- Mg3Pb3Zn2S8 (C2/m, No. 12), using the Mg3Cd3Zn2S8 cell parameters: DFT (r2SCAN) directionally averaged hole effective mass (harmonic mean) 0.499 mₑ
- Mn2NbMoO8 (Pm): DFT (PBE) crystal density 5.341 g cm⁻³, mean nearest-neighbour distance 1.928 Å, a-axis length 4.719 Å, lattice parameter b 2.978 Å, lattice parameter c 9.442 Å, lattice parameter β (conventional cell) 90.40 degrees
- ScOH (Fddd, No. 70): DFT (PBE) crystal density 3.021 g cm⁻³, mean nearest-neighbour distance 2.063 Å, a-axis length 6.814 Å, lattice parameter b 8.042 Å, lattice parameter c 9.944 Å, average distance from the Sc site to its 6 nearest neighbors 2.082 Å
- HfWO5 (Pmm2, No. 25), +2% biaxial strain parallel to (001): TPSS average electron effective mass 0.79 mₑ
- Hf3VS8, freestanding sheet: DFT (PBEsol) magnetization M 0.08 μB per atom
- ordered Mg0.5Cd0.5S (P3m1, No. 156), uniaxial [11-20] strain of +4.5%: DFT (PBE) average transverse strain -1.636 %
- C2SiN4 (Pm, No. 6): DFT (LDA) average distance from the C site to its 4 nearest neighbors 1.508 Å
- ordered CdS0.5Se0.25Te0.25 (Cm, No. 8), uniaxial [010] strain of -1.5%: DFT (PBEsol) cell volume per atom 27.7 A^3/atom
- ordered BaZr0.5Ti0.5O3 (Fm-3m, No. 225), uniaxial [001] strain of +3%: DFT (LDA) crystal density 6.305 g cm⁻³, mean nearest-neighbour distance 2.153 Å, minimum first-shell distance around Zr 2.072 Å, longest Zr bond length in the first coordination shell 2.131 Å, average transverse strain -0.642 %
- ZnSiN2 (P21/c), -1% biaxial strain in the (001) plane: PBE+U (remark: doubtful) directionally averaged hole effective mass (harmonic mean) 1.141 mₑ
- KLaCr2O6 (P4/mmm, No. 123), 4 GPa: DFT (r2SCAN) electronic DOS in a window of about ±0.2 eV centered on the Fermi energy 0.357 states/eV per atom, spin polarization near EF 100 %, largest single-site spin moment (m_max) 1.631 μB
- YAgTe2 (P-42_1m, No. 113), uniaxial [110] strain of +2%: MACE-MPA-0 (machine-learned potential) cell volume per atom 30.3 A^3/atom
- IrNi3Si8 (R-3m), -1.2% biaxial strain in the (0001) plane: PET-MAD-S 1.6 (machine-learned potential) strain energy per atom 3.446 meV atom⁻¹, ⟨σ∥⟩ (tension positive) -3.562 GPa
- ZrSn2STe4Se, freestanding sheet: revPBE electronic DOS in a window of about ±0.2 eV centered on the Fermi energy 0.249 states/eV per atom
- BaPbF6 (R-3m, No. 166): DFT (PBEsol) formation energy from the elements -2.71 eV/atom
- Mg3S2Te (P3m1, No. 156): DFT (PBE) softest optical mode frequency at q = 0 (negative if unstable) 46.99 cm-1, relative permittivity εr (electronic contribution, averaged over directions) 4.691, direction-averaged n(0) 2.166
- LaRu4P12 (Im-3), -0.5% uniaxial strain along [001]: PET-MAD-S 1.6 (machine-learned potential) cell volume per atom 15.5 A^3/atom
- ordered PbS0.25Se0.75 (P4/mmm, No. 123), -4.5% [001] uniaxial strain, lateral dimensions fixed: PET-OMat-S (machine-learned potential) (remark: without LO-TO splitting) ω_max(Γ) 218 cm-1
- InGaTe2 (I4/mcm), +1.6% uniaxial strain along [001]: PET-OMAD-S (machine-learned potential) cell volume per atom 28.5 A^3/atom
- ilmenite-type MnSnO3: TPSS (remark: doubtful: it includes the strain energy of another functional's geometry) formation energy from the elements -1.65 eV/atom
- ordered Mg0.5Zn0.5O (Pmn2_1, No. 31): DFT (PBEsol) cell volume per atom 11.9 A^3/atom
- Hg2SO4 (P2/c, No. 13), -3% biaxial (001) strain at constant perpendicular cell length: r2SCAN+rVV10 average electron effective mass 0.39 mₑ
- BiSbS3, freestanding sheet, +0.8% in-plane biaxial strain: DFT (LDA) strain energy per atom 1.100 meV atom⁻¹, mean in-plane 2D stress (positive = tensile) 0.822 N/m
- InGa2N3 (P6_3mc, No. 186): SevenNet-l3i5 (machine-learned potential) cell volume per atom 13.2 A^3/atom